Simulation summary

outdiffusion of oxygen at the Al₃Ti(110) surface with Al termination, oxygen overlayer of 10.0 atoms/nm² (7 per cell), most loosely bound atom migrating from its most stable interstitial site in the top 2.15 Å to its most stable adsorption site, others left adsorbed by rev-vdW-DF2 + harmonic transition-state theory (remark: not checked against measurements; the layer reconstructs the surface, and other reconstructions may be lower; metastable, as a structure with another adatom moved lies lower; rough, as the saddle is mainly a motion of other atoms) -> log₁₀ rate constant (s⁻¹) at 200 °C 6.3, log₁₀ rate constant (s⁻¹) at 300 °C 7.4, log₁₀ rate constant (s⁻¹) at 400 °C 8.2
gas-phase reaction PdCp(allyl) + H2 → PdCpH + propene by ωB97M-V//PBE0-D3(BJ) (remark: not checked against measurements) -> ΔH_rxn at 298 K 111.9 kJ mol⁻¹, Gibbs energy change on reaction at 298 K and 1 bar 89 kJ mol⁻¹, Gibbs energy change on reaction at 500 K and 1 bar 74 kJ mol⁻¹, Gibbs energy change on reaction at 700 K and 1 bar 60 kJ mol⁻¹
fluorinated β-phase Ga₂O₃(010) with 11.6 F per square nanometre, ligand transfer F* + SiCl4 → Cl* + SiFCl3, which hands Cl to a top Ga atom (originally bonded to 3 F and 2 O), lateral cell area of 1.37 nm² by RPBE//r2SCAN+rVV10 (remark: r2SCAN+rVV10 missed its lab check on barriers; includes a rearrangement after desorption; the surface is metastable, as it has a lower form) -> max_(i<j) (Ej − Ei) along the reaction path, including desorption 1.08 eV
elemental silicon (Fd3̄m), ordered alloy formed by replacing 1 out of every 8 Si atoms with Sn, cell formula Si₇Sn, SG P4̄3m, charge 0, tensile axis [111], other σij = 0 by r²SCAN -> σ_true (tension, ε = 1%) 1.68 GPa, σ_true (tension, ε = 2.5%) 4.12 GPa, σ_true (tension, ε = 5%) 7.91 GPa, σ_true (tension, ε = 7.5%) 11.3 GPa, σ_true (tension, ε = 10%) 14.2 GPa, σ_true (tension, ε = 12.5%) 16.4 GPa